r2SCAN+rVV10 predicts that the reaction MoO2Cl2 → MoO2Cl* + Cl* at a full inhibitor layer of butylphosphonic acid (bound by BuPO3H2 → PC4H10O3* + ½ H2; 5.9 per nm²), less one molecule per cell, on Mo (110), bare (1.54 nm² periodic slab model) (remark: the reference layer relaxed to a lower form) has a Bader charge of the reacting Cl atom at the transition state of -0.59 e.